First-principles data

Q: What does transition-state theory on HSE06-D3(BJ)//r2SCAN+rVV10 give for the reaction SiH2I2(g) → SiH2I* + I* (dissociative adsorption; the two halves go to neighbouring atoms of two dimers in one row) at whichever two nearby dimer atoms give the lowest path (bare Si and bare Si) on clean Si(001)-(2×1) (in-plane supercell area 2.36 nm²) (remark: r2SCAN+rVV10 missed its lab check on barriers; a lower path may exist; a state with two lone dangling bonds may have a lower, spin-polarized form)?
A: The log rate (base 10, s⁻¹ per free site) with the gas at 1 Torr as the initial state, at 1000 °C is 4.0, the log10 of the rate coefficient in s⁻¹ for crossing the barrier out of the adsorbed state at 400 °C is 11.3, the log10 of the rate coefficient in s⁻¹ for crossing the barrier out of the adsorbed state at 600 °C is 11.6, the log10 of the rate coefficient in s⁻¹ for crossing the barrier out of the adsorbed state at 800 °C is 11.7 and the log10 of the rate coefficient in s⁻¹ for crossing the barrier out of the adsorbed state at 1000 °C is 11.9.

Q: What does transition-state theory on HSE06-D3(BJ)//r2SCAN+rVV10 with a CCSD(T) cluster correction give for the etch step (*O)3Si(CH3) + HCl(g) → (*O)2SiCl(CH3) + *OH (HCl breaking the Si-O back bond) on a-SiO2 (4.1 Si-CH3/nm²) (initial coordination shell of the reacting Si: 3 O at 1.61, 1.64 and 1.66 Å plus 1 C at 1.84 Å, scissile bond 1.66 Å, supercell area 1.45 nm²) (remark: r2SCAN+rVV10 missed its lab check on barriers; may include the release of crowding strain; one patch of a glass that a learned potential made; one site of one small amorphous model)?
A: The log10 of the rate of passage through the TS in s⁻¹ per free site from the gas-phase reactant at 1 Torr and 25 °C is -20.1, the log10 of the rate of passage through the TS in s⁻¹ per free site from the gas-phase reactant at 1 Torr and 250 °C is -10.5, the log10 of the rate of passage through the TS in s⁻¹ per free site from the gas-phase reactant at 1 Torr and 600 °C is -5.3, the common logarithm of the rate coefficient in s⁻¹ for crossing the barrier from the adsorbed state at 25 °C is -16.2, the common logarithm of the rate coefficient in s⁻¹ for crossing the barrier from the adsorbed state at 250 °C is -4.4 and the common logarithm of the rate coefficient in s⁻¹ for crossing the barrier from the adsorbed state at 600 °C is 1.9.

Task: estimate the transition-state theory on rev-vdW-DF2//r2SCAN+rVV10 result for the reaction C2H2(g) → C2H2* (addition to dangling bonds; one C atom bonds to each site) at the two atoms of one dimer (bare Ge and bare Ge) on otherwise chlorine-covered silicon (001)-(2×1) surface (in-plane supercell area 2.36 nm²) (remark: r2SCAN+rVV10 missed its lab check on barriers).
Answer: log rate (base 10, s⁻¹ per free site) with the gas at 1 Torr as the initial state, at 800 °C 4.5, log rate (base 10, s⁻¹ per free site) with the gas at 1 Torr as the initial state, at 1000 °C 4.3, log10 of the rate coefficient in s⁻¹ for crossing the barrier out of the adsorbed state at 400 °C 10.7, log10 of the rate coefficient in s⁻¹ for crossing the barrier out of the adsorbed state at 600 °C 11.0, log10 of the rate coefficient in s⁻¹ for crossing the barrier out of the adsorbed state at 800 °C 11.3 and log10 of the rate coefficient in s⁻¹ for crossing the barrier out of the adsorbed state at 1000 °C 11.4